Simulation summary

r2SCAN gives a neutral Ti-on-Hf antisite (site 3 of 4) in Hf4TiC2N3 (space group Cm) (30-atom cell) a mean outward displacement of first-shell atoms from the defect site of -0.030 Å and a maximum change in position of a host atom of 0.090 Å.
PBEsol predicts that a neutral Ge vacancy in ordered ZnSn0.5Ge0.5O3 (space group #146) (periodic cell with 40 atoms) has a mean outward displacement of first-shell atoms from the defect site of 0.174 Å and a maximum change in position of a host atom of 0.385 Å.
PBE predicts that a neutral N vacancy (site 1 of 4) in GaAl3N4 (space group Pmc21) (32-atom cell) has a mean outward displacement of first-shell atoms from the defect site of -0.038 Å and a maximum change in position of a host atom of 0.130 Å.
PBE gives a neutral O vacancy (next to 1 Ge and 2 Sn) in ordered Sn0.5Ge0.5O2 (space group #119) (periodic cell with 30 atoms) a mean outward displacement of first-shell atoms from the defect site of -0.159 Å and a maximum change in position of a host atom of 0.396 Å.
PBEsol predicts that neutral Ni on the Pd site in Y2PdNiBi2 intermetallic (space group #160) (periodic cell with 24 atoms) has a mean outward displacement of first-shell atoms from the defect site of -0.048 Å and a maximum change in position of a host atom of 0.060 Å.
r2SCAN predicts that a neutral O vacancy (next to 2 Ti) in Sr2NbTiO6 (space group P4/mmm) (30-atom cell) has a mean outward displacement of first-shell atoms from the defect site of 0.045 Å and a maximum change in position of a host atom of 0.112 Å.
LDA predicts that a neutral Mo vacancy (site 2 of 2) in ordered W0.5Mo0.5N (space group #156) (periodic cell with 32 atoms) has a mean outward displacement of first-shell atoms from the defect site of 0.002 Å and a maximum change in position of a host atom of 0.101 Å.
r2SCAN+D3(BJ) predicts that a neutral Mo vacancy (site 2 of 2) in niobium tungsten molybdenum selenide NbWMo2Se8 (space group #25) (periodic cell with 24 atoms) has a mean outward displacement of first-shell atoms from the defect site of -0.003 Å and a maximum change in position of a host atom of 0.055 Å.
PBEsol gives a neutral Zn vacancy (next to 4 S) in Zn3S2Se (space group #156) (periodic cell with 24 atoms) a mean outward displacement of first-shell atoms from the defect site of -0.047 Å and a maximum change in position of a host atom of 0.097 Å.
LDA gives a neutral Ga vacancy in scandium zinc gallium oxide ScZnGaO4 (space group #160) (periodic cell with 28 atoms) a mean outward displacement of first-shell atoms from the defect site of 0.214 Å and a maximum change in position of a host atom of 0.803 Å.
LDA gives a neutral Al vacancy in AgAl intermetallic (space group #187) (periodic cell with 36 atoms) a mean outward displacement of first-shell atoms from the defect site of -0.037 Å and a maximum change in position of a host atom of 0.071 Å.
PBEsol gives neutral Ti on the Ni site in Ti2MoNi intermetallic (space group #225) (periodic cell with 32 atoms) a mean outward displacement of first-shell atoms from the defect site of 0.062 Å and a maximum change in position of a host atom of 0.062 Å.
PBEsol predicts that a neutral Si vacancy (site 5 of 5) in tin silicide SnSi5 (space group #156) (periodic cell with 24 atoms) has a mean outward displacement of first-shell atoms from the defect site of -0.492 Å and a maximum change in position of a host atom of 1.361 Å.
PBE predicts that a neutral Hf-on-Si antisite (site 1 of 2) in HfZrSi2O8 (space group I-4m2) (36-atom cell) has a mean outward displacement of first-shell atoms from the defect site of 0.234 Å and a maximum change in position of a host atom of 0.255 Å.
PBE predicts that a neutral Al vacancy in scandium aluminum oxide ScAlO3 (space group #12) (periodic cell with 30 atoms) has a mean outward displacement of first-shell atoms from the defect site of 0.205 Å and a maximum change in position of a host atom of 0.313 Å.
r2SCAN gives neutral Sc on the Al site in ordered Sc0.25Al0.75N (space group #221) (periodic cell with 32 atoms) a mean outward displacement of first-shell atoms from the defect site of 0.087 Å and a maximum change in position of a host atom of 0.093 Å.
PBEsol gives a neutral Hg vacancy (14-fold site) in Hg (space group #191) (periodic cell with 27 atoms) a mean outward displacement of first-shell atoms from the defect site of -0.042 Å and a maximum change in position of a host atom of 0.196 Å.
rev-vdW-DF2 gives a neutral Bi vacancy in SnBiSbTe4 (space group #160) (periodic cell with 28 atoms) a mean outward displacement of first-shell atoms from the defect site of -0.029 Å and a maximum change in position of a host atom of 0.239 Å.
LDA predicts that a neutral O vacancy (next to 2 Sb) in K3TaSb2O9 (space group #164) (periodic cell with 30 atoms) has a mean outward displacement of first-shell atoms from the defect site of -0.030 Å and a maximum change in position of a host atom of 0.099 Å.
r2SCAN+D3(BJ) gives a neutral Se vacancy (site 2 of 3) in W4S5Se3 (space group Cm) (24-atom cell) a mean outward displacement of first-shell atoms from the defect site of -0.069 Å and a maximum change in position of a host atom of 0.086 Å.
PBEsol predicts that a neutral O vacancy (site 4 of 5) in ordered Mg0.2Zn0.8O (space group #160) (periodic cell with 30 atoms) has a mean outward displacement of first-shell atoms from the defect site of -0.070 Å and a maximum change in position of a host atom of 0.275 Å.
PBEsol predicts that a neutral O vacancy (next to 1 Ge and 2 Si) in ordered Ge0.5Si0.5O2 (space group #113) (periodic cell with 24 atoms) has a mean outward displacement of first-shell atoms from the defect site of -0.044 Å and a maximum change in position of a host atom of 0.436 Å.
r2SCAN+rVV10 predicts that a neutral Mo vacancy in 2H-MoS2 (space group P63/mmc) (24-atom cell) has a mean outward displacement of first-shell atoms from the defect site of 0.005 Å and a maximum change in position of a host atom of 0.045 Å.
PBEsol predicts that a neutral Al-on-Se antisite in chalcopyrite CuAlSe2 (space group I-42d) (32-atom cell) has a mean outward displacement of first-shell atoms from the defect site of 0.095 Å and a maximum change in position of a host atom of 0.308 Å.